optPBE-vdW gives Ti3GaN (space group P4/mbm, #127) an electronic density of states near the Fermi level (within about 0.2 eV) of 0.769 states/eV per atom.
DFT-PBEsol gives IrGe2 (space group Fm-3m, #225) an electronic density of states near the Fermi level (within about 0.2 eV) of 0.407 states/eV per atom, a Fermi velocity averaged over the Fermi surface of 7.232 10⁵ m/s, a G_VRH of 25.62 GPa, an E_VRH of 72.90 GPa, a C11 of 186.8 GPa and a C12 of 142.3 GPa.
DFT-r2SCAN predicts that the (110) surface of Pd2AgSn (space group Fm-3m) (4.5 Å film) has an electronic density of states near the Fermi level (within about 0.2 eV) of 0.405 states/eV per atom.
r2SCAN+SOC predicts that the (101) Rh4CuAl5 surface (space group P4/mmm, #123) (11.6 Å slab) has an electronic density of states near the Fermi level (within about 0.2 eV) of 0.384 states/eV per atom.
DFT-r2SCAN gives the (110) Y3ScIn4 surface (space group P4/mmm, #123) (5.1 Å slab) an electronic density of states near the Fermi level (within about 0.2 eV) of 1.102 states/eV per atom.
DFT-r2SCAN gives the (110) ScNi surface (space group Pm-3m, #221) (17.7 Å slab) an electronic density of states near the Fermi level (within about 0.2 eV) of 0.638 states/eV per atom.
DFT-PBEsol predicts that the (001) surface of Hf3TiIn (space group Cmcm) (8.7 Å film) has an electronic density of states near the Fermi level (within about 0.2 eV) of 1.147 states/eV per atom.
DFT-PBEsol gives gamma-zirconium monohydride an electronic density of states near the Fermi level (within about 0.2 eV) of 0.549 states/eV per atom.
DFT-r2SCAN gives a (100) film of In8Se (about 11 Å thick) an electronic density of states near the Fermi level (within about 0.2 eV) of 0.441 states/eV per atom.
DFT-HSE06 gives the (11-20) LaAuSi surface (space group P-6m2, #187) (10.8 Å slab) an electronic density of states near the Fermi level (within about 0.2 eV) of 0.382 states/eV per atom.
DFT-PBEsol predicts that the (010) Ca2NiC2 surface (space group P-3m1, #164) (8.9 Å slab) has an electronic density of states near the Fermi level (within about 0.2 eV) of 0.518 states/eV per atom.
DFT-PBEsol predicts that the (001) CuIn4 surface (space group P4/nbm, #125) (17.3 Å slab) has an electronic density of states near the Fermi level (within about 0.2 eV) of 0.470 states/eV per atom.
r2SCAN+D4 predicts that Au4Zn (space group R-3m, #166) has an electronic density of states near the Fermi level (within about 0.2 eV) of 0.277 states/eV per atom.
r2SCAN+SOC gives the (110) TiRuRhIn surface (space group F-43m, #216) (4.4 Å slab) an electronic density of states near the Fermi level (within about 0.2 eV) of 0.681 states/eV per atom.
LDA (VWN) predicts that silicon telluride (Si2Te3) (space group P-31m, #162) has an electronic density of states near the Fermi level (within about 0.2 eV) of 0.372 states/eV per atom.
DFT-HSE06 predicts that the (010) Pt2B surface (space group Fddd, #70) (6.4 Å slab) (remark: doubtful) has an electronic density of states near the Fermi level (within about 0.2 eV) of 0.258 states/eV per atom.
DFT (LDA) gives the (110) Li2CdGe surface (space group Fm-3m, #225) (6.7 Å slab) an electronic density of states near the Fermi level (within about 0.2 eV) of 0.426 states/eV per atom.
r2SCAN+SOC predicts that the (110) Ta4NbIr5 surface (space group P4/mmm, #123) (8.1 Å slab) (remark: doubtful) has an electronic density of states near the Fermi level (within about 0.2 eV) of 0.875 states/eV per atom.
TM gives the (010) Ca2N2S surface (space group C2/c, #15) (5.8 Å slab) an electronic density of states near the Fermi level (within about 0.2 eV) of 0.502 states/eV per atom.
DFT-HSE06 predicts that the (100) NiAs-type IrSn surface (10.0 Å slab) has an electronic density of states near the Fermi level (within about 0.2 eV) of 0.338 states/eV per atom.
vdW-DF3-opt2 predicts that a (010) thin film of VCr (≈10-Å-thick layer, film plane {110} in the underlying cubic frame, outermost Cr exchanged for W) has an electronic density of states near the Fermi level (within about 0.2 eV) of 0.802 states/eV per atom.
DFT-PBEsol gives the (100) surface of AgPSe (space group Pnma) (12.3 Å film) an electronic density of states near the Fermi level (within about 0.2 eV) of 0.150 states/eV per atom.
DFT-HSE06 gives the (100) surface of RuN2 (space group Pnnm) (4.1 Å film) an electronic density of states near the Fermi level (within about 0.2 eV) of 0.325 states/eV per atom.
r2SCAN+D3(BJ)-ATM+SOC gives the (110) surface of ScAuZnAl (space group F-43m) (6.8 Å film) an electronic density of states near the Fermi level (within about 0.2 eV) of 0.528 states/eV per atom.
DFT-r2SCAN gives the (101) YMn2Ga4 surface (space group I4/mmm, #139) (12.1 Å slab) an electronic density of states near the Fermi level (within about 0.2 eV) of 0.501 states/eV per atom, a spin polarization near E_F of -31.91 % and a max. atomic spin moment m_s of 4.221 μB.
DFT-HSE06 predicts that the (110) Sc2IrCo surface (space group Fm-3m, #225) (6.7 Å slab) has an electronic density of states near the Fermi level (within about 0.2 eV) of 0.501 states/eV per atom, a spin polarization near E_F of 0.42 % and a max. atomic spin moment m_s of 1.783 μB.
DFT-r2SCAN predicts that the (010) Cs2PdAuO4 surface (space group Amm2, #38) (10.4 Å slab) has an electronic density of states near the Fermi level (within about 0.2 eV) of 0.728 states/eV per atom.
BLYP predicts that a (101) thin film of CaY4Pt5 (≈10-Å-thick layer, film plane {510} in the underlying cubic frame, outermost Pt exchanged for Au) has an electronic density of states near the Fermi level (within about 0.2 eV) of 0.559 states/eV per atom.
rVV10 predicts that a 2D sheet of Ni5AlSe2 (space group I4/mmm, #139) (1 ML) has an electronic density of states near the Fermi level (within about 0.2 eV) of 0.495 states/eV per atom.
MVS predicts that the (100) SrMg2InGe surface (space group I4mm, #107) (4.5 Å slab) has an electronic density of states near the Fermi level (within about 0.2 eV) of 0.411 states/eV per atom.
mBEEF predicts that the (111) Ba2IrO6 surface (space group Fm-3m, #225) (14.0 Å slab) has an electronic density of states near the Fermi level (within about 0.2 eV) of 0.748 states/eV per atom.
DFT-PBEsol predicts that the (010) Rh4NiZn surface (space group C2/m, #12) (11.8 Å slab) has an electronic density of states near the Fermi level (within about 0.2 eV) of 1.631 states/eV per atom.